Computed values

Task: estimate the DFT-r2SCAN result for the Hᵢ⁰ defect in trigonal Cs₃H₂Br in P3̄m1 (supercell of 24 atoms).
Answer: net spin moment of the cell 1 μB and largest spin moment on one atom 0.034 μB

Q: What does DFT-PBEsol give for the La_Sc defect in rhombohedral MoSc₃O₆ in R3̄ (site fraction 1/12)?
A: The net spin moment of the cell is 12 μB and the largest spin moment on one atom is 1.712 μB.

Task: estimate the DFT-PBEsol result for the Kᵢ⁰ defect in trigonal MnKSbI₆ in P312 (supercell of 27 atoms) (remark: doubtful: the cell's symmetry or starting geometry may have kept it from a lower structure).
Answer: net spin moment of the cell 14 μB

Task: estimate the r2SCAN+D3(BJ) result for the Li_Y⁰ defect in tetragonal YLiF₄ (supercell of 24 atoms).
Answer: net spin moment of the cell 2 μB and largest spin moment on one atom 0.524 μB

Q: What does DFT-r2SCAN give for the As_S defect (next to 4 Zn) in tetragonal Zn₂MgS₃ in I4̄m2 (dopant: As, 6.67%)?
A: The net spin moment of the cell is 1 μB and the largest spin moment on one atom is 0.330 μB.

Q: What does DFT-PBEsol give for Cd substituting for Ag (site 2 of 2) in Sc3PdAg3O8 in C2/m (1 in 6) (remark: doubtful: the moment doesn't fit the electron count, so bands are partly filled on this k-mesh)?
A: The net spin moment of the cell is 0.698 μB and the largest spin moment on one atom is 0.185 μB.

Q: What does revTPSS give for a neutral N vacancy (site 6 of 8) in SnGe2Si3N8 in Pm (28-atom cell) (remark: doubtful)?
A: The net spin moment of the cell is 0.492 μB and the largest spin moment on one atom is 0.065 μB.

Task: estimate the WC result for the Sn_Ga defect in cubic GaZnIrTi in F4̄3m (site fraction 1/8) (remark: doubtful).
Answer: net spin moment of the cell 0.000 μB and largest spin moment on one atom 0.000 μB

Q: What does DFT-HSE06 give for the Re_Ge defect (site 1 of 2) in Ge-III (site fraction 1/48)?
A: The net spin moment of the cell is 1 μB and the largest spin moment on one atom is 0.817 μB.

Q: What does r2SCAN+D3(BJ) give for the Ca_Sc defect in delafossite CuScO₂ in R3̄m (site fraction 1/7)?
A: The net spin moment of the cell is 1 μB and the largest spin moment on one atom is 0.136 μB.

Q: What does DFT-PBEsol give for the Bi_Ta defect in M-type TaGdO₄ in C2/c (site fraction 1/4)?
A: The net spin moment of the cell is 28 μB and the largest spin moment on one atom is 6.871 μB.

Q: What does WC give for the P_S defect (site 1 of 3) in monoclinic ordered Mg₀.₅Zn₀.₅S₀.₇₅Se₀.₂₅ in Pm (site fraction 1/12)?
A: The net spin moment of the cell is 1 μB and the largest spin moment on one atom is 0.523 μB.

Task: estimate the DFT-PBEsol result for Te substituting for Sb in CsSnSb in P63mc (1 in 8) (remark: doubtful: the moment doesn't fit the electron count, so bands are partly filled on this k-mesh).
Answer: net spin moment of the cell 0.667 μB and largest spin moment on one atom 0.068 μB

Task: estimate the DFT-r2SCAN result for the P_O defect (3-fold site) in rhombohedral NiBaSe₂O₈ in R3̄ (site fraction 1/32).
Answer: net spin moment of the cell 7 μB and largest spin moment on one atom 1.704 μB

Q: What does DFT-r2SCAN give for the Ga_As⁰ defect (site 2 of 2) in monoclinic Al₃Ga₃P₄As₂ in Cm (supercell of 36 atoms) (remark: doubtful: the moment doesn't fit the electron count, so bands are partly filled on this k-mesh)?
A: The net spin moment of the cell is 1.037 μB and the largest spin moment on one atom is 0.171 μB.

Task: estimate the BLYP result for the v_In⁰ defect in rhombohedral ordered Sc₀.₄In₀.₄Ga₀.₂N in R3̄m (supercell of 30 atoms) (remark: doubtful: the moment doesn't fit the electron count, so bands are partly filled on this k-mesh).
Answer: net spin moment of the cell 1.726 μB and largest spin moment on one atom 0.465 μB

Task: estimate the r2SCAN+rVV10 result for the Zn_Ga defect (site 4 of 4) in hexagonal ordered GaSe₀.₂₅S₀.₇₅ in P6̄m2 (site fraction 1/24) (remark: doubtful).
Answer: net spin moment of the cell 0.125 μB and largest spin moment on one atom 0.018 μB

Q: What does DFT-PBEsol give for the v_Zn⁰ defect in monoclinic ZnCaTeO₅ in C2/c (supercell of 32 atoms)?
A: The net spin moment of the cell is 2 μB and the largest spin moment on one atom is 0.247 μB.

Task: estimate the LAK result for the v_Ga⁰ defect in tetragonal GaCd₂LiS₄ in I4̄2m (supercell of 32 atoms).
Answer: net spin moment of the cell 3 μB and largest spin moment on one atom 0.412 μB

Q: What does DFT-PBEsol give for the Na_Mg defect in tetragonal VMgO₂ in I4₁/amd (site fraction 1/8) (remark: doubtful)?
A: The net spin moment of the cell is 0.001 μB and the largest spin moment on one atom is 1.984 μB.

Q: What does SCAN give for Si substituting for In (site 2 of 3) in In3Al3P5As in P1 (1 in 6) (remark: doubtful)?
A: The net spin moment of the cell is 0.442 μB and the largest spin moment on one atom is 0.065 μB.

Task: estimate the DFT-PBEsol result for the Co_Hf defect in tetragonal HfO₂ (dopant: Co, 25%).
Answer: net spin moment of the cell 4.921 μB and largest spin moment on one atom 2.975 μB

Q: What does TASK give for the Mo_In⁰ defect in orthorhombic MoSnIn₂O₈ in Cmmm (supercell of 24 atoms)?
A: The net spin moment of the cell is 1 μB and the largest spin moment on one atom is 0.974 μB.

Q: What does LAK give for a neutral Cd vacancy (site 2 of 2) in Cd2HgS3 in P3m1 (24-atom cell) (remark: doubtful: the moment doesn't fit the electron count, so bands are partly filled on this k-mesh)?
A: The net spin moment of the cell is 1.444 μB and the largest spin moment on one atom is 0.210 μB.